First-principles data

Si–Ge oxidation by H₂SO₅(aq) in SiGe modeled as the SiH(GeH₃)(OH)-GeH₃ cluster, 3 further explicit waters, etchant at 1 mol/L, its parts already together, multistep oxidation
functional: ωB97M-V/SMD//B3LYP-D4
remark: this method missed its lab check
Gibbs energy of the reactant complex relative to the separated reactants (25 °C): 15.4 kJ/mol
Gibbs energy of the first transition state relative to the separated reactants (Si-O forms and H transfer, 25 °C): 62.3 kJ/mol
Gibbs energy of the first intermediate relative to the separated reactants (adduct, 25 °C): 52.8 kJ/mol
Gibbs energy of the second transition state relative to the separated reactants (H transfer, 25 °C): 55.3 kJ/mol
Gibbs energy of the second intermediate relative to the separated reactants (adduct, 25 °C): 44.0 kJ/mol
Gibbs energy of the product complex relative to the separated reactants (25 °C): -447.0 kJ/mol

the aqueous cleavage of the Si-O bond of Si(OSiH3)F2-OSiH3 (a cluster model of SiO2) by H3PO4, no further explicit waters, etchant at 1 mol/L, associative path
functional: ωB97M-V/C-PCM//B3LYP-D4
remark: this method missed its lab check
Gibbs energy of the reactant complex relative to the separated reactants (25 °C): 26.3 kJ/mol
Gibbs energy of the first transition state relative to the separated reactants (Si-O forms, 25 °C): 42.8 kJ/mol
Gibbs energy of the intermediate relative to the separated reactants (adduct, 25 °C): 36.3 kJ/mol
Gibbs energy of the second transition state relative to the separated reactants (Si-O breaks and H transfer, 25 °C): 63.2 kJ/mol
Gibbs energy of the product complex relative to the separated reactants (25 °C): 44.2 kJ/mol

cleavage of the Si–Ge bond by aqueous HF₂⁻ in the SiF₃-Ge(GeH₃)₃ cluster model of SiGe, 3 further explicit waters, etchant at 1 mol/L, associative path
functional: r2SCAN-D4/SMD//B3LYP-D4
remark: this method missed its lab check
Gibbs energy of the reactant complex relative to the separated reactants (25 °C): 24.0 kJ/mol
Gibbs energy of the first intermediate relative to the separated reactants (adduct, 25 °C): -10.1 kJ/mol
Gibbs energy of the second transition state relative to the separated reactants (Si-F forms and H transfer, 25 °C): 1.7 kJ/mol
Gibbs energy of the second intermediate relative to the separated reactants (adduct, 25 °C): -22.9 kJ/mol
Gibbs energy of the third intermediate relative to the separated reactants (with the bond broken and a new group on the center, 25 °C): -25.6 kJ/mol
Gibbs energy of the product complex relative to the separated reactants (25 °C): -122.2 kJ/mol

HfF₃-NH₂ + HF/H₃O⁺ reaction (aq, Hf–N cleavage, cluster model of oxidized Hf nitride surface), 3 further explicit waters, etchant at 1 mol/L, its parts already together, a path on which the metal first binds the new group
functional: ωB97M-V/SMD//B3LYP-D4
remark: this method missed its lab check; includes the metal's uptake of water; the metal may hold too few waters
Gibbs energy of the reactant complex relative to the separated reactants (25 °C): -179.6 kJ/mol
Gibbs energy of the first transition state relative to the separated reactants (Hf-F forms and H transfer, 25 °C): -162.2 kJ/mol
Gibbs energy of the intermediate relative to the separated reactants (with the bond whole and a new group other than water on the metal, 25 °C): -195.2 kJ/mol
Gibbs energy of the second transition state relative to the separated reactants (Hf-N breaks and 2 H transfers, 25 °C): -148.2 kJ/mol
Gibbs energy of the product complex relative to the separated reactants (25 °C): -244.4 kJ/mol

the aqueous cleavage of the Ge-O bond of Ge(SiH3)3-OH (a cluster model of SiGe) by HF with H3O⁺, 3 further explicit waters, etchant at 1 mol/L, its parts already together, associative path
functional: r2SCAN-D4/SMD//B3LYP-D4
remark: this method missed its lab check
Gibbs energy of the reactant complex relative to the separated reactants (25 °C): 13.0 kJ/mol
Gibbs energy of the intermediate relative to the separated reactants (adduct, 25 °C): 17.1 kJ/mol
Gibbs energy of the product complex relative to the separated reactants (25 °C): 5.7 kJ/mol

cleavage of the Ge–Ge bond in GeH₂(GeH₃)-GeH₃ (Ge cluster model) by F⁻ in aqueous solution, 2 further explicit waters, etchant at 1 mol/L, direct path with no adduct
functional: LC-ωPBE-D3(BJ)/SMD//B3LYP-D4
remark: this method missed its lab check
Gibbs energy of the reactant complex relative to the separated reactants (25 °C): 33.6 kJ/mol
Gibbs energy of the first intermediate relative to the separated reactants (with the bond broken and a new group on the center, 25 °C): 147.7 kJ/mol
Gibbs energy of the second intermediate relative to the separated reactants (with the bond broken and a new group on the center, 25 °C): 142.4 kJ/mol
Gibbs energy of the third transition state relative to the separated reactants (H transfer, 25 °C): 155.8 kJ/mol
Gibbs energy of the product complex relative to the separated reactants (25 °C): 62.6 kJ/mol

cleavage of the Si–O bond by aqueous OH⁻ in the Si(OH)₂F-OSiH₃ cluster model of SiO₂, 4 further explicit waters, etchant at 1 mol/L, associative path
functional: r2SCAN-D4/SMD//B3LYP-D4
remark: this method missed its lab check
Gibbs energy of the reactant complex relative to the separated reactants (25 °C): -37.3 kJ/mol
Gibbs energy of the first transition state relative to the separated reactants (Si-O forms and 2 H transfers, 25 °C): 21.2 kJ/mol
Gibbs energy of the intermediate relative to the separated reactants (adduct, 25 °C): -25.5 kJ/mol
Gibbs energy of the second transition state relative to the separated reactants (Si-O breaks, 25 °C): 6.4 kJ/mol
Gibbs energy of the product complex relative to the separated reactants (25 °C): -32.8 kJ/mol

the aqueous cleavage of the Si-Si bond of SiH-Si at a corner of a ten-atom cage cut from silicon and capped with H, as on a (111) face (a cluster model of silicon) by NH2O⁻, 3 further explicit waters, etchant at 1 mol/L, associative path
functional: LC-ωPBE-D3(BJ)/SMD//B3LYP-D4
remark: this method missed its lab check
Gibbs energy of the reactant complex relative to the separated reactants (25 °C): 22.7 kJ/mol
Gibbs energy of the first transition state relative to the separated reactants (Si-O forms, 25 °C): 37.0 kJ/mol
Gibbs energy of the first intermediate relative to the separated reactants (adduct, 25 °C): 20.9 kJ/mol
Gibbs energy of the second intermediate relative to the separated reactants (with the bond broken and a new group on the center, 25 °C): 68.5 kJ/mol
Gibbs energy of the third transition state relative to the separated reactants (H transfer, 25 °C): 89.1 kJ/mol
Gibbs energy of the product complex relative to the separated reactants (25 °C): -11.2 kJ/mol

cleavage of the Si–N bond of the silicon nitride cluster model SiF₃-NHSiF₃ by HF in aqueous solution, 3 further explicit waters, etchant at 1 mol/L, associative path
functional: PBE0-D3(BJ)/SMD//B3LYP-D4
remark: this method missed its lab check
Gibbs energy of the reactant complex relative to the separated reactants (25 °C): 24.2 kJ/mol
Gibbs energy of the first transition state relative to the separated reactants (Si-F forms and 2 H transfers, 25 °C): 28.1 kJ/mol
Gibbs energy of the first intermediate relative to the separated reactants (adduct, 25 °C): -20.3 kJ/mol
Gibbs energy of the second transition state relative to the separated reactants (Si-O forms, 25 °C): 16.7 kJ/mol
Gibbs energy of the second intermediate relative to the separated reactants (adduct, 25 °C): 15.4 kJ/mol
Gibbs energy of the third intermediate relative to the separated reactants (adduct, 25 °C): -29.8 kJ/mol

Si-O bond breaking by H₃PO₄(aq) in SiO₂ modeled as a Si(OH)₂F-OSi(OH)₃ cluster, 2 further explicit waters, etchant at 1 mol/L, associative path
functional: r2SCAN-D4/SMD//B3LYP-D4
remark: this method missed its lab check
Gibbs energy of the reactant complex relative to the separated reactants (25 °C): -11.9 kJ/mol
Gibbs energy of the first transition state relative to the separated reactants (Si-O forms, 25 °C): 25.9 kJ/mol
Gibbs energy of the intermediate relative to the separated reactants (adduct, 25 °C): 17.2 kJ/mol
Gibbs energy of the second transition state relative to the separated reactants (Si-O breaks and H transfer, 25 °C): 38.4 kJ/mol
Gibbs energy of the product complex relative to the separated reactants (25 °C): 11.5 kJ/mol

AcOOH-mediated oxidation of the silicon model compound SiF₃–SiH(SiH₃)₂ at its Si–Si bond in water, 3 further explicit waters, etchant at 1 mol/L, multistep oxidation
functional: PBE0-D3(BJ)/SMD//B3LYP-D4
remark: this method missed its lab check
Gibbs energy of the reactant complex relative to the separated reactants (25 °C): 30.1 kJ/mol
Gibbs energy of the first transition state relative to the separated reactants (Si-O forms and H transfer, 25 °C): 33.0 kJ/mol
Gibbs energy of the intermediate relative to the separated reactants (adduct, 25 °C): 20.0 kJ/mol
Gibbs energy of the second transition state relative to the separated reactants (2 Si-O bonds form, Si-Si breaks and O-O breaks, 25 °C): 39.3 kJ/mol
Gibbs energy of the product complex relative to the separated reactants (25 °C): -484.3 kJ/mol

the aqueous cleavage of the Si-H bond of SiH2(SiH3)-H (a cluster model of silicon) by NH2O⁻, 3 further explicit waters, etchant at 1 mol/L, associative path
functional: LC-ωPBE-D3(BJ)/SMD//B3LYP-D4
remark: this method missed its lab check
Gibbs energy of the reactant complex relative to the separated reactants (25 °C): 24.6 kJ/mol
Gibbs energy of the first transition state relative to the separated reactants (Si-O forms, 25 °C): 33.2 kJ/mol
Gibbs energy of the intermediate relative to the separated reactants (adduct, 25 °C): 12.6 kJ/mol
Gibbs energy of the second transition state relative to the separated reactants (Si-H breaks and H transfer, 25 °C): 70.9 kJ/mol
Gibbs energy of the product complex relative to the separated reactants (25 °C): -48.1 kJ/mol

GeH₃–SiH₃ + H₃O⁺(aq) (Ge–Si acid hydrolysis, SiGe cluster model), 3 further explicit waters, etchant at 1 mol/L, direct path with no adduct
functional: ωB97M-V/C-PCM//B3LYP-D4
remark: this method missed its lab check
Gibbs energy of the reactant complex relative to the separated reactants (25 °C): 48.0 kJ/mol
Gibbs energy of the transition state relative to the separated reactants (Ge-O forms, Ge-Si breaks and 2 H transfers, 25 °C): 208.0 kJ/mol
Gibbs energy of the product complex relative to the separated reactants (25 °C): 33.0 kJ/mol

Ti–O cleavage reaction Ti(OH)₃–OSi(OH)₃ + H₂O₂ in water (titanium silicate cluster model, O–O bond unbroken), 3 further explicit waters, etchant at 1 mol/L, a path on which the metal first binds the new group
functional: PBE0-D3(BJ)/SMD//B3LYP-D4
remark: this method missed its lab check; includes the metal's uptake of water; the metal may hold too few waters; forms with a further bridge, which can be much lower, were left out
Gibbs energy of the reactant complex relative to the separated reactants (25 °C): 0.4 kJ/mol
Gibbs energy of the first transition state relative to the separated reactants (Ti-O forms, 25 °C): 9.0 kJ/mol
Gibbs energy of the first intermediate relative to the separated reactants (with the bond whole and a new group other than water on the metal, 25 °C): 3.1 kJ/mol
Gibbs energy of the second transition state relative to the separated reactants (H transfer, 25 °C): 21.1 kJ/mol
Gibbs energy of the second intermediate relative to the separated reactants (with the bond whole and a new group other than water on the metal, 25 °C): -14.0 kJ/mol
Gibbs energy of the third transition state relative to the separated reactants (H transfer, 25 °C): -7.9 kJ/mol

HF-induced splitting of Si(OSiH₃)(OH)₂-OH (SiO₂ model cluster) at its Si–O bond with H₃O⁺ as co-reactant under aqueous conditions, 3 further explicit waters, etchant at 1 mol/L, its parts already together, associative path
functional: PBE0-D3(BJ)/SMD//B3LYP-D4
remark: this method missed its lab check
Gibbs energy of the reactant complex relative to the separated reactants (25 °C): 20.2 kJ/mol

Zr-O bond breaking by H₃PO₄(aq) in ZrO₂ modeled as a Zr(OH)₃-OZr(OH)₃ cluster, 6 further explicit waters, etchant at 1 mol/L, a path on which the metal first binds the new group
functional: ωB97M-V/SMD//B3LYP-D4
remark: this method missed its lab check; includes the metal's uptake of water; the metal may hold too few waters; forms with a further bridge, which can be much lower, were left out
Gibbs energy of the reactant complex relative to the separated reactants (25 °C): -124.2 kJ/mol
Gibbs energy of the first transition state relative to the separated reactants (Zr-O forms, 25 °C): -87.2 kJ/mol
Gibbs energy of the intermediate relative to the separated reactants (with the bond whole and a new group other than water on the metal, 25 °C): -135.3 kJ/mol
Gibbs energy of the second transition state relative to the separated reactants (Zr-O breaks, 25 °C): -82.5 kJ/mol
Gibbs energy of the product complex relative to the separated reactants (25 °C): -130.5 kJ/mol